Calculated properties

Task: estimate the r²SCAN ΔSCF on r²SCAN+rVV10 geometries result for a surface Zn atom (bonded to 3 O, and to N of the adsorbate; 1.2 Å below the adsorbate-free surface's top heavy atom; one of 2 alike) beside the adsorbed product of the step O-H* + Hf(NMe2)4 → O-Hf(NMe2)3* + HNMe2 on hydroxylated w-ZnO(0001) with a bridging OH coverage of 5.6 nm⁻² (coverage 0.92 per nm²) (remark: its lab check passed, but had no case like this; the slab has an unscreened polarization field; the slab's own field lowers the top's lines by roughly 0.2 eV against the substrate's; the product may have lower forms).
Answer: Zn 2p3/2 chemical shift referenced to the substrate's own Zn 2p3/2 line 0.09 eV and initial-state contribution to the Zn 2p3/2 core-level shift relative to the substrate peak 0.18 eV